According to r2SCAN+D4, BOCl in Pca21 has a net spin moment of 0.00 Bohr magnetons per atom.
According to r2SCAN+rVV10, Ge2As2S in Cc has a net spin moment of 0.00 Bohr magnetons per atom.
According to r2SCAN, hexagonal YPt2Sn in P63/mmc, No. 194 has a net spin moment of 0.00 Bohr magnetons per atom.
According to r2SCAN, trigonal CaNdNi2 in P3m1, No. 156 (remark: 4f moments left out) has a net spin moment of 0.00 Bohr magnetons per atom.
According to r2SCAN, tetragonal Na3MgH5 in P4/mbm, No. 127 has a net spin moment of 0.00 Bohr magnetons per atom.
At the r2SCAN level, tetragonal NpOBr in P4/nmm, No. 129 shows a net spin moment of 0.00 Bohr magnetons per atom.
According to HSE06+D3, rhombohedral SrCdI3 in R-3, No. 148 has a net spin moment of 0.00 Bohr magnetons per atom.
At the r2SCAN level, rhombohedral Ni3RhAs3Te2 in R3m, No. 160 shows a net spin moment of 0.00 Bohr magnetons per atom.
At the r2SCAN level, hexagonal NaCaHoH6 in P-6, No. 174 (remark: 4f moments left out) shows a net spin moment of 0.00 Bohr magnetons per atom.
At the r2SCAN level, tetragonal RbTaO3 in P4mm, No. 99 shows a net spin moment of 0.00 Bohr magnetons per atom.
At the PBE level, hexagonal BaHfSe3 in P63/mmc, No. 194 shows a net spin moment of 0.00 Bohr magnetons per atom.
According to r2SCAN, YNb2N4 in C2/m has a net spin moment of 0.00 Bohr magnetons per atom.